Computed values

PBEsol+DMFT run on LiHfPd2 (Fm-3m) finished: largest screened d-shell local moment in the paramagnetic phase = 0.017 μB, largest instantaneous d-shell magnetic moment = 0.746 μB, m*/m_band = 1.007
rVV10 run on V2ReS6 (#8), on the lattice of Ta2ReS6 finished: bulk elastic modulus = 34 GPa
mBEEF run on Ag2Au3In (#5) finished: volume per atom = 17.7 Å^3/atom
PET-OMat-S (machine-learned potential) run on Al5N2P2Sb (#119) finished: isotropic shear modulus μ (Hill approximation) = 46.87 GPa, Young's modulus (Voigt–Reuss–Hill average) = 121.0 GPa, elastic modulus C11 = 146.9 GPa, elastic modulus C12 = 65.61 GPa, elastic modulus C13 = 75.98 GPa, elastic modulus C33 = 138.9 GPa
GGA-PBEsol run on AgCu2AlTe4 (#121) finished: bulk elastic modulus = 58 GPa
AM05 run on BiSbSe3 (#11) finished: electron effective mass m* = 0.14 m_0
GGA-PBEsol run on Sr2YFeO6 (Fm-3m) finished: volume per atom = 12.8 Å^3/atom
PBEsol+D3 run on PbMg5Se4Te2 (#156) finished: electron effective mass m* = 0.89 m_0
SevenNet-0 (machine-learned potential) run on Ni12MgSi3 (#123) finished: isotropic shear modulus μ (Hill approximation) = 59.74 GPa, Young's modulus (Voigt–Reuss–Hill average) = 161.2 GPa, elastic modulus C11 = 236.6 GPa, elastic modulus C12 = 156.2 GPa, elastic modulus C13 = 148.7 GPa, elastic modulus C33 = 221.8 GPa
GGA-PBEsol run on Li2Y2SiS6 (#9) finished: enthalpy of formation = -1.48 eV atom⁻¹
GGA-PBEsol run on Nb8Re (I4/mmm) finished: volume per atom = 17.1 Å^3/atom
TM run on MoTlOF2 (#74), C2/m order finished: D(E) averaged from about 0.4 eV below to about 0.4 eV above EF = 0.479 states/eV per atom
PET-OMAD-S (machine-learned potential) run on Hf3Ga2 (#127) finished: volume per atom = 18.8 Å^3/atom
LAK run on Cd2Sc3AlO8 (#166) finished: calculated smallest direct gap = 3.235 eV
GGA-PBEsol run on Ag4AlGa3Se8 (C2), on the lattice of Ag4AlGa3S8 (remark: doubtful: the cells may differ in a second way, such as a distortion that only some of them made, so their differences needn't come from the stated change) finished: electron effective mass m* = 0.13 m_0
PET-OMat-S (machine-learned potential) run on Nb5Te2 (#139) (remark: doubtful: it includes the strain energy of another functional's geometry) finished: enthalpy of formation = -0.23 eV atom⁻¹